Computed values

Within one-shot HSE06 on r2SCAN+rVV10 orbitals and geometries, a free-standing (-111) film of 5 cation layers cut from monoclinic (P21/c) ZrO2 (with 1 HF taken up on each face per 44 Å² cell) (remark: not checked against measurements; sensitive to the arrangement of H; the k-mesh can miss a band edge) is found to have an EA (bulk band edge, mean of both faces) of 2.17 eV.